DFT results

HfO2-on-SiO2 dielectric stack on the (001) surface of silicon, Hf atom (bonded to 6 O at 1.95 to 2.47 Å; 2.5 Å from the defect's centre; 0.6 Å into the amorphous HfO2 from the SiO2/HfO2 interface nearest the channel's upper face) at an O vacancy (charge 0; 1.6 Å into the amorphous HfO2 from the SiO2/HfO2 interface nearest the channel's upper face) in a stack
functional: HSE06 ΔSCF
remark: atoms' shifts narrowly missed their lab check; one small model of the interface; atoms move off their sites; the defect has rebonded away from its first site; a final state kept from drawing electrons into an empty level; the frozen core made Hf's shifts 21% too large in test molecules
core-level Hf 4f binding-energy shift (relative to the mean line inside the amorphous HfO2 without the defect): -0.38 eV

amorphous HfO2 on amorphous SiO2, Hf atom (bonded to 2 H at 1.88 to 1.92 Å and 5 O at 2.01 to 2.33 Å; bonded to the added H; 1.4 Å into the amorphous HfO2 from the interface) at an O vacancy with added 2 H (charge -2; 1.1 Å into the amorphous HfO2 from the interface) in a stack
functional: PBEsol ΔSCF on HSE06 geometries
remark: atoms' shifts narrowly missed their lab check; one small model of the interface; the frozen core made Hf's shifts 21% too large in test molecules
core-level Hf 4f binding-energy shift (relative to the mean line inside the amorphous HfO2 without the defect): -1.54 eV
initial-state part of the Hf 4f shift (relative to the mean line inside the amorphous HfO2 without the defect): -1.29 eV
final-state (screening) part of the Hf 4f shift (relative to the mean line inside the amorphous HfO2 without the defect): -0.25 eV